Calculated properties

With r²SCAN+rVV10, we obtain for one N2 molecule in Hf2Si2O5N2 (amorphous) (remark: not checked against measurements; a learned potential made the glass) a solution energy E_sol at the lowest-energy site (gas-phase reference, negative = bound, median over 5 simulation cells) of 0.04 eV and a zero-point-corrected solution energy at the lowest-energy site (gas-phase reference, negative when bound, median over 5 cells) of 0.10 eV.